orthorhombic NbW2Mo2(0 1 0) surface in No. 69, 6.7 Å thick film
functional: PBE
remark: doubtful: it includes the strain energy of another functional's geometry
surface energy: 3.0 J/m²

CdNiTiTe4, neutral Cd vacancy in a sheet, 28-atom cell
functional: PBE
density of states within about 0.4 eV of the Fermi level: 0.871 states/eV per atom
spin polarisation near the Fermi level: 0.10 %
largest spin moment on one atom: 0.441 μB

monoclinic CsRbTeSe4 in No. 8
functional: SevenNet-0 (machine-learned potential)
remark: doubtful: it relaxed to a cell whose proportions differ from the given one's by over 8%
elastic Debye temperature: 95.97 K

1T-SnS2, 2D sheet, 1-layer
functional: PBEsol+D3(BJ)
electron affinity: 5.2 eV
measured: SnS2 (P-3m1): electron affinity = 4.16 eV (single crystal, 300 K, slight surface contamination, possible band bending, XPS and IPES)

monoclinic Sn2Si3CGe4 in No. 8
functional: PBE
volume: 22 Å³ per atom

monoclinic Hf3ZrS5Se3 in No. 6, neutral Se vacancy (site 3 of 3), cell size N_atoms = 36
functional: r2SCAN+D3(BJ)
calculated widest gap near the Fermi level: 1.177 eV
calculated gap between filled and empty levels: 0.000 eV

monoclinic Ti2SiGe3 in No. 13
functional: PBEsol
shortest distance between two atoms: 2.576 Å

monoclinic Hf4S5Se3 in No. 8, 2D sheet, 2-layer
functional: vdW-DF-cx
remark: doubtful
ionization potential: 6.1 eV

tetragonal Ga4Ta3NbO16 in No. 121
functional: PBEsol
density: 6.652 g/cm³
mean distance to the nearest neighbour: 1.965 Å
lattice constant a: 5.399 Å
lattice constant c: 20.05 Å
mean distance from Nb to its 6 nearest neighbours: 1.972 Å
mean distance from Ta to its 6 nearest neighbours: 1.972 Å

CuPt-ordered InGaP2 in R3m
functional: SevenNet-l3i5 (machine-learned potential)
volume: 24 Å³ per atom

zinc blende InP(1 1 0) surface, 4.2 Å thick film
functional: HSE06@PBE
calculated smallest direct gap: 2.476 eV
measured: bulk InP (F-43m): band gap = 1.3 eV (300 K)

rhombohedral YOF(0001) surface, 6.3 Å thick film
functional: PBEsol
mean distance to the nearest neighbour: 2.273 Å
distance between the film's outermost nuclei: 4.526 Å
shortest distance between two atoms: 2.252 Å

trigonal Ti2NbCN2 in No. 164
functional: PBE
bulk modulus: 279 GPa

tetragonal IrCoCdSi(1 1 0) surface in No. 99, 4.0 Å thick film
functional: r²SCAN
work function: 4.6 eV

orthorhombic TiVSi4 in No. 22
functional: PBE
lattice constant a: 4.692 Å
lattice constant b: 8.126 Å
lattice constant c: 8.461 Å
density: 4.348 g/cm³
mean distance to the nearest neighbour: 2.502 Å
shortest distance between two atoms: 2.491 Å

cubic C in No. 227, Si substitutional, 1-in-54 replacement
functional: SCAN
remark: doubtful: it includes the strain energy of another functional's geometry
substitution energy: 4.4 eV